crystal; space group; case; functional; remark; result; experimental value
WMo2Ru5; Fmm2; -; MS2; -; electronic density of states near the Fermi level (within about 0.4 eV) 0.830 states/eV per atom; -
cupric bromide (CuBr2); C2/m; nanosheet, 2 ML; rev-vdW-DF2; -; "average nearest-neighbour interatomic distance 2.418 angstrom; geometric thickness (center to center of the outermost atoms) 8.904 angstrom; mean layer spacing 5.936 angstrom"; -
Ca2In3; Fdd2; -; mBEEF; -; electronic density of states near the Fermi level (within about 0.4 eV) 0.449 states/eV per atom; -
bismuth(III) phosphate (BiPO4); Cmcm; -; DFT-PBEsol; -; formation energy -2.01 eV atom⁻¹; BiPO4 (monoclinic, P21/c): formation enthalpy = -1173 kJ/mol
Ce2U2B3C5; Pmm2; -; optB86b-vdW; -; electronic density of states near the Fermi level (within about 0.4 eV) 0.922 states/eV per atom; -
CdC4N2H4Cl2; C2/m; (100) surface, 17.3 Å film; DFT-PBEsol; -; specific surface energy 0.06 J m⁻²; -
LiLuNiGe(110) slab; F-43m; slab thickness = 8.7 Å; DFT-PBEsol; -; work function φ 2.67 eV; -
MgZr(001) slab; P4/nmm; slab thickness = 9.5 Å; vdW-DF3-opt1; -; calculated VBM–CBM gap 0.00 eV; -
Hg2MgBe2Se3Te2; Cm; -; DFT-PBEsol; -; "Poisson's ratio (Voigt–Reuss–Hill average) 0.325; polycrystalline longitudinal sound velocity 3.575 km s⁻¹; polycrystalline transverse sound velocity 1.819 km s⁻¹; Debye temperature ΘD from the average sound velocity 207.2 K"; -
Ca2Ru2O7; I4_1/amd; P_O center (next to 2 Ru), 1 out of 28; DFT-r2SCAN; -; "cell length a 7.277 angstrom; lattice parameter c 10.21 angstrom; mean distance between the dopant and its 2 nearest neighbours 2.059 angstrom; per-atom volume change ΔV/V0 3.024 %"; -
YRh2As2; P4/nmm; -; MS1; doubtful: it includes the strain energy of another functional's geometry; formation energy -0.99 eV atom⁻¹; -
Cs2TeCl4I2; I4/mmm; V_Cl× center, supercell size: 36 atoms; DFT-r2SCAN; -; "calculated largest gap near EF 0.969 eV; calculated HOMO-LUMO gap 0.969 eV"; -